{"compound": "Sr2TiSnO6", "space_group": "I4/m", "system": "-4.5% biaxial strain in the (100) plane", "method": "MACE-MPA-0 (machine-learned potential)", "strain energy [meV per atom]": 56.95, "mean in-plane stress (negative in compression) [GPa]": -16.96}
{"compound": "cubic double perovskite OsCaBa2O6", "system": "ε_biax = +2.25% in the (111) plane, all other strains zero", "method": "PET-OMat-S (machine-learned potential)", "strain energy [meV per atom]": 11.04, "mean in-plane stress (negative in compression) [GPa]": 4.895}